Calculated properties

tetragonal Ni8Cr3CdO16 (P-4m2) | r2SCAN | magnetic moment: 0.71 Bohr magnetons per atom
triclinic RuLaBa2O6 (P-1) | LDA | magnetic moment: 0.29 Bohr magnetons per atom
cubic Ni6PtMn (Fm-3m), +1.2% isotropic strain within the (111) plane | PBEsol | magnetic moment: 0.96 Bohr magnetons per atom
rhombohedral Os2VBa4O12 (R-3m) | PBE+U | magnetic moment: 0.05 Bohr magnetons per atom
hexagonal Cr2AgLiO4 (P63/mmc) | PBE+U | magnetic moment: 0.75 Bohr magnetons per atom
orthorhombic iron digermanide (Fmmm), +2% isotropic strain within the (110) plane | PBE | magnetic moment: 0.00 Bohr magnetons per atom
trigonal NiMn2SSe2 (P3m1) | PBEsol | magnetic moment: 1.29 Bohr magnetons per atom
siderite (iron(II) carbonate), +0.8% isotropic strain within the (0001) plane | LDA | magnetic moment: 0.80 Bohr magnetons per atom
MnFePd3Ni3 (Pmmm), +1.6% uniaxial strain along [010] | LDA | magnetic moment: 1.19 Bohr magnetons per atom
VO2(B) (C2/m), +1% biaxial strain in the (100) plane | PBE | magnetic moment: 0.33 Bohr magnetons per atom
trigonal VSSe (P3m1) | LDA | magnetic moment: 0.03 Bohr magnetons per atom
orthorhombic lithium manganese dioxide (Fddd), -0.75% isotropic strain within the (001) plane | RPBE | magnetic moment: 0.00 Bohr magnetons per atom
monoclinic Cr3BaO6 (C2/m) | PBE+U | magnetic moment: 0.80 Bohr magnetons per atom
orthorhombic Co10LaNd (Pmmm), -0.5% isotropic strain within the (100) plane | PBE | magnetic moment: 1.39 Bohr magnetons per atom
B19 AuTi | LAK | magnetic moment: 0.57 Bohr magnetons per atom
monoclinic VHfO4 (P21), +3% biaxial strain in (010), no Poisson relaxation | PBE | magnetic moment: 0.17 Bohr magnetons per atom
cubic GaMn3 (Pm-3m) | PBEsol | magnetic moment: 1.07 Bohr magnetons per atom [expt.: GaMn3 (D022, I4/mmm): saturation moment per atom = 0.26 μB]
triclinic MnCuO2 (P-1), +4.5% biaxial strain in (001), no Poisson relaxation | PBEsol | magnetic moment: 0.00 Bohr magnetons per atom
wolframite-type ReMnO4 (P2/c) | PBE+U | magnetic moment: 0.00 Bohr magnetons per atom
Mo2Fe (Fmmm) | vdW-DF-C09 | magnetic moment: 0.69 Bohr magnetons per atom
tetragonal Al2NiCo (P4/mmm) | BLYP | magnetic moment: 0.12 Bohr magnetons per atom
rhombohedral Co3Cu (R-3m) | r2SCAN | magnetic moment: 1.36 Bohr magnetons per atom
orthorhombic MnRe11Si4 (Amm2) | PBE | magnetic moment: 0.12 Bohr magnetons per atom
tetragonal NiFeB2 (I-4m2) | LDA | magnetic moment: 0.23 Bohr magnetons per atom